Simulation summary

Formula & Symmetry & Case & Method & Remark & Result \\
\hline
LaCoPdP2 & P4/nmm & (110) surface, 6.2 Å film & TM & - & vacuum work function 3.9 eV \\
CoMo$_{5}$Ta$_{6}$ & Immm & - & MACE-MPA-0 (machine-learned potential) & - & K$_{0}$ 267 GPa \\
OTi & P$\bar{6}$2m & Ag-for-Ti substitution (3-fold site), 1 in every 18 substituted & HSE & - & substitution energy 5.7 eV \\
TaW$_{5}$ & C2/m & - & PET-MAD-S 1.6 (machine-learned potential) & - & K$_{0}$ 218 GPa \\
S$_{2}$SeY$_{3}$ & P$\bar{3}$m1 & - & HSE & - & DOS near E$_{F}$ (about ±0.4 eV) 0.419 states/eV per atom \\
(110)-oriented SbScSe surface & P4/nmm & film thickness 10.7 Å & HSE & - & DOS near E$_{F}$ (about ±0.2 eV) 0.352 states/eV per atom \\
(111)-oriented BFe$_{2}$Rh$_{6}$ surface & Fm$\bar{3}$m & film thickness 17.9 Å & GGA-PBEsol & - & mean nearest-neighbor separation 2.153 Å; separation of the film's two opposite outermost atomic planes 15.60 Å; shortest interatomic distance 1.983 Å \\
AgCa$_{2}$IO$_{6}$ & R3 & - & HSE & doubtful & calculated max. energy gap near E$_{F}$ 2.865 eV \\
Bi$_{2}$KRbSn$_{2}$ & P3m1 & neutral Bi vacancy (site 1 of 2), 24-atom simulation cell & HSEsol & - & calculated energy of the lowest unoccupied state relative to the highest occupied state 0.000 eV; highest spin moment of any atom 0.077 Bohr magnetons \\
As$_{7}$In$_{8}$Sb & R3 & - & r²SCAN & - & lattice constant a 10.68 Å; unit-cell parameter c 13.03 Å \\
(100)-oriented Ni$_{8}$Pt surface & I4/mmm & film thickness 11.2 Å & HSE & doubtful: the cells may be in different spin or electronic states, so their differences needn't come from the stated change & vacuum work function 4.2 eV \\
rock-salt AsIn & Fm$\bar{3}$m & Ta-for-In substitution, 1 in every 16 substituted & r2SCAN+D3(BJ)+SOC & doubtful: it includes the strain energy of another functional's geometry & substitution energy -0.1 eV \\
(10$\bar{1}$0)-oriented MgSnYb surface & P$\bar{6}$2m & film thickness 13.0 Å & SevenNet-l3i5 (machine-learned potential) & - & surface energy 0.7 J m⁻² \\
AgZr$_{3}$ & Pm$\bar{3}$n & Cd-for-Ag substitution, 1 in every 8 substituted & LDA & doubtful: it includes the strain energy of another functional's geometry & substitution energy -0.2 eV \\
Co$_{2}$CuO$_{4}$ & Fd$\bar{3}$m & neutral Co vacancy, 28-atom simulation cell & r²SCAN & - & DOS near E$_{F}$ (about ±0.4 eV) 0.518 states/eV per atom; spin polarization P close to the Fermi level -55.63 %; total magnetic moment per cell 6.999 Bohr magnetons; highest spin moment of any atom 0.552 Bohr magnetons \\
Hf3Zr4TaN8 & R-3m & Bi substituting for Zr (site 1 of 2), 1 in 8 & r²SCAN & - & substitution energy 7.2 eV \\